Task: estimate the harmonic transition-state theory on r²SCAN+rVV10//rev-vdW-DF2 result for the reaction Ir(EtCp)(cod)* → Ir(cyclo[C(CHCH3)CHCHCHCH])(cod)* + H* on Si-terminated IrSi(011) (axes b < a < c) (cod: 1,5-cyclooctadiene) (remark: the same calculation in rev-vdW-DF2 missed its lab check on barriers; the barrier may be too low, as DFT didn't follow the whole path; the barrier may be far too high, as the path may not begin at the reactant's lowest pose).
Answer: log10 of the forward rate constant in s⁻¹ at 200 °C 3.1, log10 of the forward rate constant in s⁻¹ at 300 °C 4.8, log10 of the forward rate constant in s⁻¹ at 400 °C 6.1, log10 of the reverse rate coefficient in s⁻¹ per surface site at 300 °C, for unit coverages of the reacting species -9.6 and log10 of the probability of reaction per surface impingement from the gas at 300 °C -0.2

Task: estimate the harmonic transition-state theory on RPBE//rev-vdW-DF2 result for CO_ads → C<sub>ads</sub> + O_ads on Ru(0001) (O precoverage 11.8 nm⁻²) (1.02 nm² cell).
Answer: log10 of the forward rate constant in s⁻¹ at 200 °C -33.1, log10 of the forward rate constant in s⁻¹ at 300 °C -25.3, log10 of the forward rate constant in s⁻¹ at 400 °C -19.8, log10 of the reverse rate coefficient in s⁻¹ per surface site at 300 °C, for unit coverages of the reacting species -2.5 and log10 of the probability of reaction per impinging gas molecule at 300 °C, provided the layer does not block it -31.1

Q: What does harmonic transition-state theory on RPBE//rev-vdW-DF2 give for the reaction chd* → cyclo[CH2CHCHCHCHCH]* + H* on Ir(211) (chd: 1,3-cyclohexadiene)?
A: The log10 of the forward rate constant in s⁻¹ at 200 °C is 6.3, the log10 of the forward rate constant in s⁻¹ at 300 °C is 7.4, the log10 of the forward rate constant in s⁻¹ at 400 °C is 8.2, the log10 of the reverse rate coefficient in s⁻¹ per surface site at 300 °C, for unit coverages of the reacting species is 4.5 and the log10 of the probability of reaction per surface impingement from the gas at 300 °C is 0.0.

Q: What does harmonic transition-state theory on RPBE//rev-vdW-DF2 give for the reaction Rh(acac)(CO)2* + O* → Rh(CO)2* + CH3C(O)2CHC(CH3)O* on Rh(111) precovered with 5.1 O per nm² (1.57 nm² cell, acac: acetylacetonate) (remark: the barrier may be too low, as DFT didn't follow the whole path; DFT didn't follow the whole path; may be too fast, as any rise to the separated fragments isn't counted)?
A: The log10 of the forward reaction rate per site in s⁻¹ at unit coverages and 200 °C is -5.4, the log10 of the forward reaction rate per site in s⁻¹ at unit coverages and 300 °C is -2.1 and the log10 of the forward reaction rate per site in s⁻¹ at unit coverages and 400 °C is 0.2.

Q: What does harmonic transition-state theory on RPBE//rev-vdW-DF2 give for the surface reaction MoBr<sub>4</sub>(ads) + AlH<sub>2</sub>(ads) → AlH<sub>2</sub>Br(ads) + MoBr<sub>3</sub>(ads) on Mo(110) (remark: the barrier may be far too high, as the path may not begin at the reactant's lowest pose; only an estimate, as no saddle converged; a reactant or product has no intact minimum)?
A: The log10 of the forward reaction rate per site in s⁻¹ at unit coverages and 200 °C is 8.6, the log10 of the forward reaction rate per site in s⁻¹ at unit coverages and 300 °C is 9.2 and the log10 of the forward reaction rate per site in s⁻¹ at unit coverages and 400 °C is 9.7.